- Pd6Au2Si (Amm2): r²SCAN mean Bader charge (Pd) -0.14 e, mean Bader charge (Au) -0.18 e, mean Bader charge (Si) 1.22 e
- Ni3Rh2Te8 (C2/m, #12): r²SCAN mean Bader charge (Ni) 0.12 e, mean Bader charge (Rh) -0.19 e, mean Bader charge (Te) 0.00 e
- FeNiP (P-62m, #189): r²SCAN mean Bader charge (Fe) 0.70 e, mean Bader charge (Ni) 0.02 e, mean Bader charge (P) -0.73 e
- Ag5In3 (Cmmm, #65): r²SCAN mean Bader charge (Ag) -0.18 e, mean Bader charge (In) 0.30 e
- SbCNS3F6 (P-1): r2SCAN+rVV10 mean Bader charge (Sb) 3.40 e, mean Bader charge (C) 0.65 e, mean Bader charge (N) -1.37 e, mean Bader charge (S) 0.55 e, mean Bader charge (F) -0.72 e
- Ca6Se5S (C2/m, #12): r2SCAN+rVV10 mean Bader charge (Ca) 1.50 e, mean Bader charge (Se) -1.49 e, mean Bader charge (S) -1.54 e
- ScZr5In3 (P6_3/mcm, #193): r²SCAN mean Bader charge (Sc) 1.18 e, mean Bader charge (Zr) 0.73 e, mean Bader charge (In) -1.61 e
- Cu2AuAl (Pmmn, #59): r²SCAN mean Bader charge (Cu) -0.14 e, mean Bader charge (Au) -1.46 e, mean Bader charge (Al) 1.75 e
- Y2MnGe3 (Pmm2, #25): r²SCAN mean Bader charge (Y) 1.65 e, mean Bader charge (Mn) -0.11 e, mean Bader charge (Ge) -1.06 e
- C17H15NO2S (P-1, #2): r2SCAN+rVV10 mean Bader charge (C) 0.14 e, mean Bader charge (H) 0.09 e, mean Bader charge (O) -1.20 e, mean Bader charge (N) -1.35 e, mean Bader charge (S) 0.15 e
- K2NaErBr6 (P2_1/c, #14): r2SCAN+rVV10 mean Bader charge (K) 0.86 e, mean Bader charge (Na) 0.88 e, mean Bader charge (Er) 2.04 e, mean Bader charge (Br) -0.77 e
- C13H16N2O9 (P2_1, #4): r2SCAN+rVV10 mean Bader charge (C) 0.76 e, mean Bader charge (H) 0.22 e, mean Bader charge (O) -1.20 e, mean Bader charge (N) -1.30 e
- Tl3InSe2 (C2/m, #12): r2SCAN+rVV10 mean Bader charge (Tl) 0.41 e, mean Bader charge (In) 0.53 e, mean Bader charge (Se) -0.89 e
- RhPd2Bi (P4/mmm, #123): r²SCAN mean Bader charge (Rh) -0.25 e, mean Bader charge (Pd) -0.23 e, mean Bader charge (Bi) 0.71 e
- Y3Rh9In3Si2 (P-62m, #189): r²SCAN mean Bader charge (Y) 1.74 e, mean Bader charge (Rh) -0.91 e, mean Bader charge (In) 0.49 e, mean Bader charge (Si) 0.75 e
- Rb4Sc3UTe8 (R-3m, #166): r2SCAN+rVV10 mean Bader charge (Rb) 0.77 e, mean Bader charge (Sc) 1.72 e, mean Bader charge (U) 1.71 e, mean Bader charge (Te) -1.24 e
- Ca3Ni8Sn (R3m): r²SCAN mean Bader charge (Ca) 1.25 e, mean Bader charge (Ni) -0.49 e, mean Bader charge (Sn) 0.17 e
- CsTc(PO4)2 (R-3): r²SCAN mean Bader charge (Cs) 0.92 e, mean Bader charge (Tc) 2.49 e, mean Bader charge (P) 3.87 e, mean Bader charge (O) -1.39 e
- C16H24N2NiO14S2 (P-1, #2): r2SCAN+rVV10 mean Bader charge (N) 0.28 e, mean Bader charge (H) 0.37 e, mean Bader charge (Ni) 1.38 e, mean Bader charge (C) 0.21 e, mean Bader charge (O) -1.05 e, mean Bader charge (S) 0.19 e
- Sm3CuSnS7 (P63): r²SCAN mean Bader charge (Sm) 1.98 e, mean Bader charge (Cu) 0.39 e, mean Bader charge (Sn) 1.61 e, mean Bader charge (S) -1.13 e
- Ag2BeSnS4 (I-4): r²SCAN mean Bader charge (Ag) 0.44 e, mean Bader charge (Be) 1.68 e, mean Bader charge (Sn) 1.59 e, mean Bader charge (S) -1.04 e
- Zr3TiSn (P2_1/c, #14): r²SCAN mean Bader charge (Zr) 0.44 e, mean Bader charge (Ti) 0.28 e, mean Bader charge (Sn) -1.60 e
- SrRhCuSb2 (P4/nmm, #129): r²SCAN mean Bader charge (Sr) 1.42 e, mean Bader charge (Rh) -0.67 e, mean Bader charge (Cu) -0.20 e, mean Bader charge (Sb) -0.27 e
- Sc4RhCu2Al (R-3m, #166): r²SCAN mean Bader charge (Sc) 1.47 e, mean Bader charge (Rh) -2.22 e, mean Bader charge (Cu) -1.28 e, mean Bader charge (Al) -1.11 e